Calculated properties

When the (0 0 1) surface of NaLiSn2N2 (#26) is calculated with r2SCAN+rVV10 (remark: may be polar), the surface energy is 0.7 J/m2.
We ran r2SCAN on the (0001) surface of Hf2AlC MAX phase (P63/mmc) and found that its surface energy is 2.1 J/m2.
When the (1 2 -2) surface of Mg15AlSi15BAs24P8 (#1) is calculated with r2SCAN, the surface energy is 0.8 J/m2.
We ran r2SCAN+rVV10 on the (1-12) surface of Zr6VBr11 (P-1) and found that its surface energy is 0.2 J/m2.
We ran r2SCAN on the (1 0 3) surface of HfCo2Si2 (#139) (spin polarisation off) and found that its surface energy is 2.1 J/m2.
When the (0001) surface of Y2Zr4C5ClF (#160) is calculated with r2SCAN+rVV10, the surface energy is 0.2 J/m2.
When the (1 -1 0) surface of Ti8OsSi15O48 (#1) is calculated with r2SCAN, the surface energy is 0.8 J/m2.
When the (0 1 1) surface of WReB4 (#51) is calculated with r2SCAN, the surface energy is 3.4 J/m2.
When the (1 0 0) surface of tetragonal PtS is calculated with r2SCAN+rVV10, the surface energy is 1.3 J/m2.
When the (11-20) surface of RbYSeS (#160) is calculated with r2SCAN+rVV10, the surface energy is 0.8 J/m2.
We ran r2SCAN on the (1 1 2) surface of Na7EuBe8SiO4(AsO4)7 (#82) (remark: may be polar) and found that its surface energy is 0.9 J/m2.
We ran r2SCAN on the (1 1 0) surface of Mg4Be6O(PO4)6 (#195) (remark: may be polar) and found that its surface energy is 1.1 J/m2.
When the (0001) surface of Ba3Si6O12N2 (#147) is calculated with r2SCAN (remark: may be polar), the surface energy is 1.3 J/m2.
We ran r2SCAN on the (1 1 0) surface of Mg4Rh7As6 (#229) and found that its surface energy is 1.3 J/m2.
When the (1 1 3) surface of NbS (#129) is calculated with r2SCAN+rVV10 (remark: perhaps lowered by a distortion), the surface energy is 0.6 J/m2.
When the (1 1 0) surface of Nb35ReN18 (#8) is calculated with r2SCAN, the surface energy is 3.0 J/m2.
When the (0 0 1) surface of LiC32O4N2H33 (#1) is calculated with r2SCAN+D4, the surface energy is 0.2 J/m2.
When the (1 0 1) surface of Ti2RuIr (#123) is calculated with r2SCAN, the surface energy is 2.4 J/m2.
We ran r2SCAN on the (110) surface of Na2AgZn2TaO6 (C2/m) and found that its surface energy is 0.8 J/m2.
We ran PBEsol on the (1 1 0) surface of LiRuAl2 (#225) and found that its surface energy is 1.6 J/m2.
When the (01-12) surface of Ba2Pd3Ag14 (#166) is calculated with r2SCAN, the surface energy is 0.9 J/m2.
We ran r2SCAN on the (2 0 1) surface of ThRu2P2 (#62) and found that its surface energy is 1.7 J/m2.
We ran r2SCAN+rVV10 on the (1 0 -2) surface of Ba10Au3I17 (#11) and found that its surface energy is 0.4 J/m2.
When the (1 0 3) surface of BaRhPdInPb (#129) is calculated with r2SCAN, the surface energy is 0.8 J/m2.
We ran r2SCAN on the (1 1 0) surface of FeNiP (#62) and found that its surface energy is 1.6 J/m2.
We ran r2SCAN on the (1-13) surface of Ni7Ga2O10 (P-1) and found that its surface energy is 1.0 J/m2.
We ran r2SCAN on the (111) surface of Mg3Si2 (P4/mbm) and found that its surface energy is 0.9 J/m2.
We ran r2SCAN on the (10-11) surface of CuTaO3 (#167) and found that its surface energy is 0.9 J/m2.
We ran r2SCAN+rVV10 on the (100) surface of NbSeS (Pnma) and found that its surface energy is 0.2 J/m2.
We ran r2SCAN+rVV10 on the (0 0 1) surface of Tl2CuVSe4 (#5) and found that its surface energy is 0.2 J/m2.
We ran r2SCAN on the (021) surface of Pd3Ge (Pnma) and found that its surface energy is 1.5 J/m2.
When the (1 1 -2) surface of BaTi3O7 (#15) is calculated with r2SCAN, the surface energy is 0.9 J/m2.